{"compound": "non-crystalline InGaZnO₄", "system": "In atom (bonded to 5 O and 1 H; to 6 O without the defect; 1.95 Å from the defect) at an O vacancy holding one H (charge +1; as H on metal; the missing O was bonded to 3 In and 1 Ga; nearest metals In at 1.9 Å, In at 2.1 Å, Ga at 2.4 Å, In at 2.4 Å and Ga at 3.3 Å)", "method": "LAK on r²SCAN geometries", "remark": "such values missed their lab check, which had only other elements; a learned potential made the glass; includes a lasting rearrangement of the glass", "quadrupole coupling C_Q of ¹¹⁵In [MHz]": 225}